Simulation summary

Ti in fcc Cu (at the Σ5 (001) twist GB), areal solute density 1.56 atoms/nm² by r²SCAN (remark: this method missed its lab check) -> minimum segregation energy over all sites, relative to the most stable bulk Cu site (negative if bound) -0.30 eV